## w-AlN, B-Zr pair (B_Al–Zr_Al), charge 0, spin 1/2, about C1 symmetry, nucleus: Al with 4 N at 1.85 to 1.90 Å, 3.25 Å from the atom with the most spin
DD-PBE0 on HSE06 geometries results
quadrupole coupling eQVzz/h of ²⁷Al: 2.08 MHz
net spin on the atom (in its Voronoi cell): 0.009 electrons

## corundum (Al₂O₃), C-Hf pair (C_Al–Hf_Al), charge +1, spin 1/2, about C3 symmetry, nucleus: Al with 6 O at 1.77 to 2.21 Å, 3.0 Å from the atom with the most spin, mean of 3 alike
PBEsol on HSE06 geometries results
remark: this charge is never the stable one; the sign means little, as η is near 1
quadrupole coupling eQVzz/h of ²⁷Al: -6.95 MHz